Calculated properties

DFT-r2SCAN run on tetragonal BeNiTa (P4/nmm) finished: bulk elastic modulus = 198 GPa
DFT-r2SCAN run on hexagonal CoCrAs (P6̄2m) finished: V/N = 13.3 A^3/atom
DFT-r2SCAN run on cubic InIrSb (F4̄3m) finished: bulk elastic modulus = 127 GPa
DFT-r2SCAN run on orthorhombic Ta₇Ni₃O₂₀ (Cmmm), v_O⁰ defect, μ_O at the O-rich limit finished: ΔEf = 4.80 eV
r²SCAN+rVV10 run on monoclinic Mg₅Pb₅Ag₈Li₂S₂₀ (201) (C2) finished: surface energy σ = 0.50 J/m²
DFT-r2SCAN run on tetragonal Zn₂SiSe₄ (101) (I4̄2m) finished: VBM depth below vacuum = 6.04 eV
DFT-r2SCAN run on trigonal Au₅Co₁₅N₄ (P3̄m1) finished: enthalpy of formation = 0.07 eV per atom
r²SCAN+U run on CdNi4O5 (P4/nmm) finished: bulk elastic modulus = 177 GPa